Calculated properties

When Ru replacing Ge (Ru_{Ge}) in tetragonal GeO2 (charge +1, spin 3/2, about D2h symmetry, nucleus: Ge with 6 O at 1.85 to 1.91 Å, 2.93 Å from the atom with the most spin, mean of 2 alike) is calculated with HSE06 hybrid DFT, the germanium-73 quadrupole coupling constant (QCC) is 13.7 MHz, the asymmetry parameter of the electric-field-gradient (EFG) tensor is 0.71, the Voronoi atomic spin population ρ is 0.011 electrons, the spin-up minus spin-down s occupation in the atom's PAW sphere is 0.007 electrons, the spin-up minus spin-down p occupation in the atom's PAW sphere is 0.007 electrons and the integrated d spin density inside the atomic PAW sphere is 0.001 electrons.